InCo4Sc5 [P4/mmm, #123] was studied in r²SCAN (remark: without LO-TO splitting), where its highest-frequency Γ mode without LO–TO splitting equals 299 cm^-1.
AlCu2Mo [P4/mmm, #123] was studied in GGA-PBEsol (remark: without LO-TO splitting), where its highest-frequency Γ mode without LO–TO splitting equals 308 cm^-1.
Pt3ScGe [P4mm, #99] was studied in GGA-PBEsol (remark: without LO-TO splitting), where its highest-frequency Γ mode without LO–TO splitting equals 302 cm^-1.
HgSrBaGe [F-43m, #216] was studied in GGA-PBEsol (remark: without LO-TO splitting), where its highest-frequency Γ mode without LO–TO splitting equals 106 cm^-1.
Sr3Ga [P4/mmm] was studied in HSE06 (remark: without LO-TO splitting), where its highest-frequency Γ mode without LO–TO splitting equals 108 cm^-1.
ordered In0.5Ga0.5As [P3m1, #156] (on the lattice of InGaP2) was studied in r²SCAN (remark: without LO-TO splitting), where its highest-frequency Γ mode without LO–TO splitting equals 287 cm^-1.
rock-salt tantalum carbide [Fm-3m, #225] was studied in GGA-PBEsol (remark: without LO-TO splitting), where its highest-frequency Γ mode without LO–TO splitting equals 564 cm^-1.
Within PET-OMat-S (machine-learned potential), Ga2Ag2Pr [I4/mmm, #139] (remark: without LO-TO splitting) is found to have a highest-frequency Γ mode without LO–TO splitting of 216 cm^-1.
Co2Pt2Ni3Al7 [P4/mmm] was studied in GGA-PBEsol (remark: without LO-TO splitting), where its highest-frequency Γ mode without LO–TO splitting equals 386 cm^-1.
Au8Ag [I4/mmm] was studied in GGA-PBEsol (remark: without LO-TO splitting), where its highest-frequency Γ mode without LO–TO splitting equals 151 cm^-1.
antiperovskite InLa3N (+4.5% biaxial strain in the (001) plane, other dimensions held) was studied in GGA-PBEsol (remark: without LO-TO splitting), where its highest-frequency Γ mode without LO–TO splitting equals 306 cm^-1.
SnRu2La2Si [P4mm, #99] was studied in PET-OMat-S (machine-learned potential) (remark: without LO-TO splitting), where its highest-frequency Γ mode without LO–TO splitting equals 310 cm^-1.
Bi4STe5 [Cm] was studied in GFN1-xTB (tight binding) (remark: without LO-TO splitting), where its highest-frequency Γ mode without LO–TO splitting equals 244 cm^-1.
AlCu5Ni6 [Immm, #71] was studied in PET-OMat-S (machine-learned potential) (remark: without LO-TO splitting), where its highest-frequency Γ mode without LO–TO splitting equals 323 cm^-1.
GaHf3C [Pm-3m, #221] was studied in HSE06 (remark: without LO-TO splitting), where its highest-frequency Γ mode without LO–TO splitting equals 622 cm^-1.
LaCo12 [I4/mmm] was studied in PET-OMat-S (machine-learned potential) (remark: without LO-TO splitting), where its highest-frequency Γ mode without LO–TO splitting equals 326 cm^-1.
Within PET-OMat-S (machine-learned potential), YFeO3 (yttrium orthoferrite) [R-3c, #167] (remark: without LO-TO splitting) is found to have a highest-frequency Γ mode without LO–TO splitting of 634 cm^-1.
Within PET-OMat-S (machine-learned potential), GaZn3Pt10Y2 [Amm2, #38] (remark: without LO-TO splitting) is found to have a highest-frequency Γ mode without LO–TO splitting of 215 cm^-1.
Within SevenNet-0 (machine-learned potential), Al2FeHf4O [P-3m1, #164] (remark: without LO-TO splitting) is found to have a highest-frequency Γ mode without LO–TO splitting of 395 cm^-1.
Ni2Co9Fe [P3m1, #156] was studied in r²SCAN (remark: without LO-TO splitting), where its highest-frequency Γ mode without LO–TO splitting equals 310 cm^-1.
Within PET-OMat-S (machine-learned potential), Cr3MnTe4 [P-42m, #111] (remark: without LO-TO splitting) is found to have a highest-frequency Γ mode without LO–TO splitting of 214 cm^-1.
Zr2Ni4GaSb [P-3m1] was studied in MACE-MPA-0 (machine-learned potential) (remark: without LO-TO splitting), where its highest-frequency Γ mode without LO–TO splitting equals 228 cm^-1.
ordered WSi1.5Ge0.5 [Amm2, #38] was studied in PET-OMAD-S (machine-learned potential) (remark: without LO-TO splitting), where its highest-frequency Γ mode without LO–TO splitting equals 402 cm^-1.
Within SevenNet-0 (machine-learned potential), CrTi2ScO6 [R3, #146] (remark: without LO-TO splitting) is found to have a highest-frequency Γ mode without LO–TO splitting of 435 cm^-1.